DFT results

ordered Mo0.5W0.5Te2, atomically thin sheet by DFT (PBEsol) => EA 3.7 eV
MgZn2O3 (Cmc21), (100) surface, 4.9 Å film by SevenNet-0+D3(BJ) (machine-learned potential) => E_surf 1.2 J m⁻²
rhombohedral Pb7S6Se (#166) by r2SCAN meta-GGA => formation enthalpy -0.7 eV per atom
Cd5STe4 (Cm), Sb substituting for Cd (site 4 of 5), 1 in 15 by DFT (PBEsol) (remark: doubtful: the moment doesn't fit the electron count, so bands are partly filled on this k-mesh) => calculated widest band gap in the vicinity of the Fermi level 0.413 eV, calculated gap between the highest occupied and lowest unoccupied levels 0.000 eV
(001) orthorhombic Zr3CN2 surface (#71), d_slab = 9.9 Å by DFT (PBEsol) => work function φ 2.6 eV
monoclinic AgP2VSe6 (#5), atomically thin sheet, 2L by r2SCAN+D3(BJ) (remark: doubtful: the reference from which the result counts may be unsound) => cleavage energy 0.2 J m⁻²
monoclinic GaAl3P2As2 (#6), Sn-on-Ga substitution (SnGa), 1 of 4 replaced by DFT (PBEsol) (remark: doubtful) => total spin magnetic moment of the cell 0.128 μ_B, maximum site-projected spin moment 0.023 μ_B
monoclinic GaAlIn3Sb5 (#8) by PBE+D4 => formation enthalpy -0.1 eV per atom
monoclinic InGa2Al3N6 (#8), neutral missing Al atom (VAl) (site 3 of 3), vs. pure elements, 36 atoms/cell by DFT (PBEsol) => energy of formation 9.4 eV
orthorhombic ordered SnS1.5Se0.5 (#44), neutral missing S atom (VS) (site 2 of 3), periodic cell with 24 atoms by DFT (PBEsol) => calculated widest band gap in the vicinity of the Fermi level 0.314 eV, calculated gap between the highest occupied and lowest unoccupied levels 0.314 eV
GaAlP2 (Cm), neutral P vacancy (site 2 of 6), 36-atom cell, from the pure elements by PET-OMat-S (machine-learned potential) => energy of formation 3.2 eV
cuprite Cu2O, Mn-on-Cu substitution (MnCu), 1 of 32 replaced by r2SCAN meta-GGA => substitution energy E_sub -0.5 eV